monoclinic Bi4OTe3IF3 (Cm); r2SCAN+rVV10; magnetic moment per atom 0.00 μ_B/atom
rhombohedral NbCr4C2N (R-3m); r2SCAN meta-GGA; formation energy -0.26 eV atom⁻¹
Zr2VO5 (Cc); r2SCAN+U; incompressibility 160 GPa
orthorhombic Ca4O3 (Pmmm); r2SCAN meta-GGA; magnetic moment per atom 0.00 μ_B/atom